## Al5GaAs5P (space group Pm)
GFN1-xTB (tight binding) results
bulk modulus K: 66 GPa

## MgZn3O4 (space group Pm-3m)
MACE-MPA-0 (machine-learned potential) results
bulk modulus K: 174 GPa